Calculated properties

At the r²SCAN+rVV10 level, the etch step (*O)2SiF2 + CF3(g) → (*O)SiF2• + *OCF3 (CF3• breaking the Si-O back bond, from the O side; once the site has reacted with 1 HF) on fluorine-covered α-cristobalite SiO2(101) at 4.9 F atoms/nm² (1.63 nm² slab model) (remark: other bonds change too) shows a O-C distance at the transition state (a bond that the reaction forms) of 2.04 Å, a silicon–oxygen separation in the transition state for the bond that breaks of 1.73 Å and a lower bound on the imaginary frequency of the transition state of 249 1/cm.